Within r2SCAN+U, CrTiF5 (space group C2/m) is found to have a gap slope with pressure of -12.1 meV/GPa, a calculated gap slope with log volume of 0.68 eV, a calculated least direct gap slope with log volume of 0.62 eV, a log moment slope with log volume of 0.07 and a hydrostatic bulk modulus of 56.0 GPa.
AlTi3Zn (space group Cmcm) was studied in DFT-r2SCAN, where its shear modulus equals 60.2 GPa, its Young's modulus equals 153 GPa, its Poisson ratio equals 0.27, its density equals 4.86 g/cm³, its hydrostatic bulk modulus equals 112 GPa and its universal anisotropy index equals 2.1.